First-principles data

1. monoclinic HfVO4 (No. 12), bands: r2scan, kelvin: 600: r2SCAN+DMFT on the frontier bands at 600 K instantaneous local magnetic moment along one axis from DMFT on the frontier bands 1 μ_B
2. triclinic CuNbO3F (No. 2), bands: r2scan, kelvin: 600: r2SCAN+DMFT on the frontier bands at 600 K instantaneous local magnetic moment along one axis from DMFT on the frontier bands 1 μ_B